Simulation summary

Task: estimate the r²SCAN with HSE06 band edges result for Si_N in orthorhombic tritantalum pentanitride (on the 8f site with 4 Ta neighbours at a mean 2.12 Å, with chemical potentials relative to the elements of -1.62 eV for Si and -1.02 eV for N) (remark: an unsure finite-size correction; not checked against measurements).
Answer: formation energy at the VBM for charge state +6 -5.77 eV

Task: estimate the r²SCAN with HSE06 band edges result for Mo_Si in GeSi₃ (P-4m2) (an ordered alloy, on the 1c site with 4 Si neighbours at a mean 2.36 Å, in the growth that favours it most, with chemical potentials relative to the elements of -1.41 eV for Mo and 0 eV for Si) (remark: the defect may not keep this charge in a larger cell; not checked against measurements).
Answer: formation energy at the VBM for charge state -2 6.27 eV